[r2SCAN molecular dynamics] initially bare Cu(111), then modified (added H: 18.2 per nm²), recoil ejection of H from the surface, kick along the outward normal to the H atom, which has 3 H-Cu bonds to the surface and is outermost, 0.66 nm² cell at 0 K, one trajectory after a recoil of 2.491 eV: elevation of H relative to its starting height at an elapsed time of 2.55 fs = 0.54 Å, elevation of H relative to its starting height at an elapsed time of 5.75 fs = 1.06 Å, elevation of H relative to its starting height at an elapsed time of 10.77 fs = 1.58 Å, elevation of H relative to its starting height at an elapsed time of 16.95 fs = 2.01 Å
[r2SCAN molecular dynamics] initially clean W(110) with 28.3 H atoms added per nm², recoil ejection of H from the surface, outermost H coordinated to 1 W of the surface, one run after a 2.563 eV kick straight out along the normal, lateral cell area 0.85 nm², 0 K: elevation of H relative to its starting height at an elapsed time of 2.6 fs = 0.53 Å, elevation of H relative to its starting height at an elapsed time of 6.39 fs = 1.05 Å, elevation of H relative to its starting height at an elapsed time of 12.83 fs = 1.56 Å, elevation of H relative to its starting height at an elapsed time of 22.17 fs = 2.09 Å, elevation of H relative to its starting height at an elapsed time of 31.54 fs = 2.53 Å